{"compound": "Hf-site Ga near the a-HfO2/a-InGaZn4O7 interface", "system": "0.7 Å into the amorphous HfO2 from interface 1, at a site bonded to 5 O", "method": "r²SCAN", "remark": "one site in one model; the glass itself may hold the carrier; the same calculation in HSE06 missed its lab check", "(+1/-1) charge transition level above the a-InGaZn4O7 VBM [eV]": 0.32}
{"compound": "interstitial H near the interface of amorphous Al2O3 on amorphous InGaZn4O7", "system": "1.7 Å into the amorphous InGaZn4O7 from interface 2, bonded to 1 O at charge +1, bonded to 2 Zn at charge -1", "method": "HISS", "remark": "one site in one model; one charge is only metastable; its depth differs with its charge; the same calculation in HSE06 missed its lab check", "(+1/0) charge transition level above the a-InGaZn4O7 VBM [eV]": 5.97}